Simulation summary

InAu₂Sb (space group Pm, #6), +1.5% uniaxial strain along [010], other dimensions held; MACE-MPA-0 (machine-learned potential) (remark: without LO-TO splitting); maximum zone-center phonon frequency (no LO-TO splitting): 122 cm⁻¹
ScGa2AlN4 (space group Cmmm), +2% biaxial strain in the (010) plane; r2SCAN; strain energy: 8.228 meV per atom; ⟨σ∥⟩ (tension positive): 6.663 GPa
Co₃NiGeSi₃ (space group R3, #146); PBEsol (remark: without LO-TO splitting); maximum zone-center phonon frequency (no LO-TO splitting): 418 cm⁻¹
TaVCu6Zn4 (space group I4/mmm), +3.6% shear strain between [110] and [001]; r2SCAN (remark: without LO-TO splitting); maximum zone-center phonon frequency (no LO-TO splitting): 281 cm⁻¹
Sr₃Sc₂O₆ (space group I4/mmm, #139), +2.4% biaxial strain in the (001) plane; r2SCAN+rVV10; volume: 15.3 Å³/atom
LaCuGa2Al (space group Imm2), on the lattice of LaPtGa2Al; BEEF-vdW; DOS near EF (about ±0.2 eV): 0.323 states/eV per atom
InAl₆Sb₃As₄ (space group C2/m, #12), at 2 GPa; PBEsol (remark: without LO-TO splitting); maximum zone-center phonon frequency (no LO-TO splitting): 285 cm⁻¹
K₃Na₆As₂P (space group Immm, #71), -1.5% biaxial strain in the (010) plane; HSE06; wavenumber of the lowest-lying optical phonon at the Brillouin zone centre (negative if imaginary): 60.21 cm⁻¹
hcp Au, started as hcp; GAM (remark: doubtful); total energy with respect to the face-centered cubic phase: 3.12 meV per atom
Si₅Ge₃ (space group P-43m, #215); r2SCAN; volume: 21.0 Å³/atom
WSe₃ (space group Im-3, #204); Hartree-Fock; volume: 24.8 Å³/atom
RbNaLi2Se2 (space group P4mm); WC (remark: doubtful); direction-averaged hole mass mh (harmonic mean): 0.907 m0
Cd₃HgSe₂Te₂ (space group P3m1, #156); PET-OMat-S (machine-learned potential); formation energy per atom: -0.45 eV/atom
CaCrMnP₂ (space group I-4m2, #119); PBEsol; wavenumber of the lowest-lying optical phonon at the Brillouin zone centre (negative if imaginary): 197.5 cm⁻¹
Fr₆O₂IBr (space group P-6m2, #187); HISS; calculated electronic band gap: 2.81 eV
YAlWO6 (space group P312); AK13; effective mass of electrons: 1.62 m0
Pb₃Sn₃Se₂Te₄ (space group C2/m, #12), +1.5% biaxial strain in the (010) plane; PBEsol (remark: doubtful: differences from other cells or methods may come from unequal k-meshes, smearings or other settings); wavenumber of the lowest-lying optical phonon at the Brillouin zone centre (negative if imaginary): -28.22 cm⁻¹
Mo₃AsP₂ (space group P-62c, #190); PBEsol; formation energy per atom: -0.59 eV/atom
WSn (space group P6/mmm, #191), on the lattice of VSn; r2SCAN; average nearest-neighbor distance ⟨dNN⟩: 2.743 Å; W-site bond length averaged over the 10 nearest neighbours: 2.748 Å
SnGeO4 (space group I-4m2), at 15 GPa; r2SCAN; unit-cell parameter a: 3.789 Å; unit-cell edge length c: 9.364 Å; calculated density: 6.306 g cm⁻³; average nearest-neighbor distance ⟨dNN⟩: 1.882 Å; shortest O–X distance (X in the first shell): 1.834 Å; longest center-to-vertex distance in the O coordination polyhedron: 2.068 Å
LaAlTe₂ (space group Pm, #6); PBEsol (remark: doubtful); static k value: 30.7
In₃AlO₆ (space group P-6m2, #187); evGW0@r2SCAN; calculated electronic band gap: 2.93 eV
GaAlBP₃ (space group P3m1, #156), +0.75% biaxial strain in the (0001) plane; AM05; volume: 17.5 Å³/atom
SrPbTi₂SnO₈ (space group Cm, #8), on the lattice of SrCaTi2SnO8; HSE06 (remark: without LO-TO splitting); maximum zone-center phonon frequency (no LO-TO splitting): 702 cm⁻¹